1. electron-impact dissociative attachment of SeOF$_3$ gas forming SeOF$_2$ and F⁻: r2SCAN-D4//ωB97X-D3(BJ) (remark: not checked against measurements) E$_{th}$ (thermochemical, 0 K) -2.13 eV
2. ion-pair production in the gas phase (e + GeH$_3$(SH) → GeH$_3$⁺ + SH⁻ + e): B2GP-PLYP-D3(BJ)//ωB97X-D3(BJ) (remark: not checked against measurements) E$_{th}$ (thermochemical, 0 K) 9.00 eV
3. dissociative attachment process e + POCl → O + PCl⁻ in the gas phase: ωB97M-V//ωB97X-D3(BJ) (remark: not checked against measurements) E$_{th}$ (thermochemical, 0 K) 5.44 eV
4. gas-phase dissociative electron attachment e⁻ + GaMe2(hfac) → GaMe(hfac)⁻ + CH3, hfac: hexafluoroacetylacetonato: r2SCAN-D4//ωB97X-D3(BJ) (remark: not checked against measurements; a ground state's spin is unsure) E$_{th}$ (thermochemical, 0 K) 1.00 eV
5. gas-phase dissociative ionization e⁻ + SiH2(PMe3) → SiH(PMe3)⁺ + H + 2 e⁻: PBE0-D3(BJ)//ωB97X-D3(BJ) (remark: not checked against measurements) E$_{th}$ (thermochemical, 0 K) 9.42 eV
6. gas-phase dissociative electron attachment e⁻ + Ru(acac)2(CO) → Ru(acac)2⁻ + CO, acac: acetylacetonato: PBE0-D3(BJ)//ωB97X-D3(BJ) (remark: not checked against measurements) E$_{th}$ (thermochemical, 0 K) 0.83 eV
7. electron-impact dissociative attachment of CoOCl$_2$ gas forming CoOCl and Cl⁻: ωB97M-V//ωB97X-D3(BJ) (remark: not checked against measurements; the double hybrid and the other functionals disagree) E$_{th}$ (thermochemical, 0 K) -1.99 eV
8. formation of the WCl$_4$(SH)⁺/Cl⁻ ion pair (cation rearranged) in electron collisions with free WCl$_5$(SH) molecules: r2SCAN-D4//ωB97X-D3(BJ) (remark: not checked against measurements) E$_{th}$ (thermochemical, 0 K) 6.53 eV
9. formation of the loosely bound complex In(NH$_3$)⁻ and a free Cl atom by DEA to InCl(NH$_3$) in the gas phase: r2SCAN-D4//ωB97X-D3(BJ) (remark: not checked against measurements) E$_{th}$ (thermochemical, 0 K) 4.28 eV
10. the gas-phase dissociative ionization e⁻ + GaMe(tBu) → GaMe⁺ + tBu + 2 e⁻: PBE0-D3(BJ)//ωB97X-D3(BJ) (remark: not checked against measurements) E$_{th}$ (thermochemical, 0 K) 8.65 eV
11. gas-phase dissociative ionization e⁻ + InMe2(nBu) → InMe(nBu)⁺ + CH3 + 2 e⁻: r2SCAN-D4//ωB97X-D3(BJ) (remark: not checked against measurements) E$_{th}$ (thermochemical, 0 K) 7.99 eV
12. the gas-phase dissociative electron attachment e⁻ + Ni(CO)2(N2) → Ni(CO)(N2)⁻ + CO: ωB97M-V//ωB97X-D3(BJ) (remark: not checked against measurements; the double hybrid and the other functionals disagree) E$_{th}$ (thermochemical, 0 K) 0.91 eV